Calculated properties

Formula	System	Theory	Remark	Result
clean RuAl(110)	F atom (in C2H6FSi; bonded to Si, and to Ru of the surface) of reacted SiMe3F (split into C2H6FSi (on Ru) and CH3 (on Ru)), adsorbed at a surface density of 1.00 × 10¹⁴ per cm²	r2SCAN ΔSCF on r2SCAN+rVV10 geometries	not checked against measurements; other products may be lower	core-level F 1s binding-energy shift (relative to F bonded to Si in gaseous SiMe3F, after adding the adsorbate-free surface's work function) -2.01 eV; initial-state part of the F 1s shift (relative to F bonded to Si in gaseous SiMe3F, after adding the adsorbate-free surface's work function) 1.10 eV; final-state (screening) part of the F 1s shift (relative to F bonded to Si in gaseous SiMe3F, after adding the adsorbate-free surface's work function) -3.11 eV
Si(100)-(2×1), with one OH and one H on each dimer, and every OH on the same side of the row	F atom (bonded to Si of the surface; one of 2 alike) of reacted F2 (split into 2 × F (on Si)), coverage 0.85 per nm²	r2SCAN ΔSCF on r2SCAN+rVV10 geometries	not checked against measurements; other products may be lower	F 1s binding energy shift relative to F bonded to F in gas-phase F2 -6.69 eV; F 1s BE shift due to initial-state effects (reference: F attached to one F in an isolated F2 molecule) -3.68 eV; screening contribution to the F 1s binding energy shift vs. F bonded to F in gaseous F2 -3.01 eV
amorphous Al2O3 with 7.2 OH per nm²	F atom (bonded to Xe, and to Al of the surface) of intact adsorbed XeF2, coverage 0.90 per nm²	r2SCAN ΔSCF on r2SCAN+rVV10 geometries	not checked against measurements; one small patch, and a learned potential made the glass; the surface is metastable, as it has a lower form; at best metastable, as a reacted form is lower; less sure, as electrons probably drifted into a level that the hole pulls down	F 1s core-electron binding energy shift (ΔCEBE) relative to F bound to Xe in an isolated XeF2 molecule -0.29 eV; final-state contribution to the F 1s core-level shift relative to F bonded to Xe in gas-phase XeF2 -1.28 eV
bare NiAl(110)	F atom (in CF2; bonded to C; one of 2 alike) of reacted CF3 (split into CF2 (on Ni) and F (on Al)), coverage 1.08 per nm²	r2SCAN ΔSCF on r2SCAN+rVV10 geometries	not checked against measurements; other products may be lower	F 1s XPS chemical shift referenced to F bonded to H in the free HF molecule after addition of the adsorbate-free surface's work function -2.60 eV; initial-state component of the F 1s binding energy shift with respect to F bound to H in gaseous HF, vacuum-referenced by adding the adsorbate-free surface's work function 2.30 eV; final-state contribution to the F 1s core-level shift relative to F bonded to H in gas-phase HF, with the work function of the adsorbate-free surface added -4.90 eV